DFT results

## monoclinic Zn6Ir3Mg2 (C2/m), (100) surface, 8.6 Å film
DFT (PBEsol) results
near-Fermi-level density of states (DOS, window half-width ≈ 0.2 eV): 0.484 states/eV per atom

## hexagonal Mo3TaC2N2 (P-6m2), (11-20) surface, 5.8 Å film
DFT (r2SCAN) results
near-Fermi-level density of states (DOS, window half-width ≈ 0.2 eV): 0.608 states/eV per atom

## hexagonal Zn6Ti2Sc (P6/mmm), (10-10) surface, 12.7 Å film
hybrid DFT (HSE06) results
near-Fermi-level density of states (DOS, window half-width ≈ 0.2 eV): 0.678 states/eV per atom

## Cu4Al3 (R3m), (11-20) surface, 6.8 Å film
PBEsol+D3(BJ) results
near-Fermi-level density of states (DOS, window half-width ≈ 0.2 eV): 0.318 states/eV per atom

## rhombohedral TaCaN2 (R-3m), (10-10) surface, 9.1 Å film
HISS+SOC results
near-Fermi-level density of states (DOS, window half-width ≈ 0.2 eV): 0.269 states/eV per atom

## rhombohedral CoIr (R-3m), (10-11) surface, 9.1 Å film
HSE12 results
remark: doubtful: the cells may be in different spin or electronic states, so their differences needn't come from the stated change
near-Fermi-level density of states (DOS, window half-width ≈ 0.2 eV): 0.314 states/eV per atom
spin polarization around the Fermi energy: -0.63 %
maximum local spin moment: 2.319 μ_B

## MnFe3PtPd (Pmm2), (110) surface, 8.5 Å film
r²SCAN+rVV10 results
near-Fermi-level density of states (DOS, window half-width ≈ 0.2 eV): 0.564 states/eV per atom
spin polarization around the Fermi energy: -48.52 %
maximum local spin moment: 4.105 μ_B

## tetragonal CrHfN (P4/nmm)
DFT (LDA) results
near-Fermi-level density of states (DOS, window half-width ≈ 0.2 eV): 0.527 states/eV per atom

## trigonal PdCr2Te6 (P-31m), free-standing 2D crystal, 1 layer
PBEsol+SOC results
near-Fermi-level density of states (DOS, window half-width ≈ 0.2 eV): 0.391 states/eV per atom
maximum local spin moment: 2.782 μ_B
largest absolute orbital contribution to an atom's magnetic moment: 0.008 μ_B

## orthorhombic ZnAg2Sc (Cmcm), (010) surface, 10.2 Å film
SG4 results
near-Fermi-level density of states (DOS, window half-width ≈ 0.2 eV): 0.526 states/eV per atom

## RhGe4 (P3121), (10-10) surface, 8.9 Å film
hybrid DFT (HSE06) results
near-Fermi-level density of states (DOS, window half-width ≈ 0.2 eV): 0.235 states/eV per atom

## tetragonal CuNi4Pt5 (P4/mmm), (110) surface, 7.6 Å film
DFT (PBEsol) results
near-Fermi-level density of states (DOS, window half-width ≈ 0.2 eV): 1.535 states/eV per atom
spin polarization around the Fermi energy: -45.95 %
maximum local spin moment: 0.767 μ_B

## orthorhombic NiCr4 (Fmmm), (010) surface, 5.8 Å film
DFT (r2SCAN) results
remark: doubtful: the cells may be in different spin or electronic states, so their differences needn't come from the stated change
near-Fermi-level density of states (DOS, window half-width ≈ 0.2 eV): 0.600 states/eV per atom

## hexagonal thallium cobalt trichloride (P6_3/mmc)
DFT (PBEsol) results
near-Fermi-level density of states (DOS, window half-width ≈ 0.2 eV): 0.858 states/eV per atom
spin polarization around the Fermi energy: -87.76 %
maximum local spin moment: 2.431 μ_B

## tetragonal SnScBa (P4/nmm), (100) surface, 5.0 Å film
DFT (r2SCAN) results
near-Fermi-level density of states (DOS, window half-width ≈ 0.2 eV): 1.633 states/eV per atom

## La5P4S (I4/mmm), (110) surface, 11.9 Å film
r²SCAN-L results
near-Fermi-level density of states (DOS, window half-width ≈ 0.2 eV): 0.240 states/eV per atom

## tetragonal Al4Ti2Y (I4/mmm), (100) surface, 6.8 Å film
DFT (PBEsol) results
near-Fermi-level density of states (DOS, window half-width ≈ 0.2 eV): 1.188 states/eV per atom

## rhombohedral Co3Nb (R-3m), (0001) surface, 8.2 Å film
DFT (r2SCAN) results
near-Fermi-level density of states (DOS, window half-width ≈ 0.2 eV): 0.785 states/eV per atom
spin polarization around the Fermi energy: -38.71 %
maximum local spin moment: 1.438 μ_B

## monoclinic IrTe5 (C2/m), (010) surface, 6.1 Å film
MS1 results
near-Fermi-level density of states (DOS, window half-width ≈ 0.2 eV): 0.547 states/eV per atom

## monoclinic NiNbZrSi2 (C2/m)
r²SCAN-L results
near-Fermi-level density of states (DOS, window half-width ≈ 0.2 eV): 0.493 states/eV per atom

## cubic SnPtSc (F-43m)
DFT (PBEsol) results
near-Fermi-level density of states (DOS, window half-width ≈ 0.2 eV): 0.898 states/eV per atom
average vF: 3.514 10⁵ m/s

## orthorhombic W6V5Ti (Immm), (001) surface, 19.5 Å film
optB88-vdW results
near-Fermi-level density of states (DOS, window half-width ≈ 0.2 eV): 0.972 states/eV per atom

## rhombohedral ZnCuRh2Sc4 (R-3m)
SG4 results
near-Fermi-level density of states (DOS, window half-width ≈ 0.2 eV): 0.651 states/eV per atom

## TiCoSn (P63/mmc)
DFT (PBEsol) results
near-Fermi-level density of states (DOS, window half-width ≈ 0.2 eV): 0.817 states/eV per atom
shear modulus (VRH average): 56.55 GPa
aggregate Young's modulus Y (VRH): 151.6 GPa
elastic tensor component C11: 257.5 GPa
elastic tensor component C12: 168.8 GPa
elastic tensor component C13: 85.29 GPa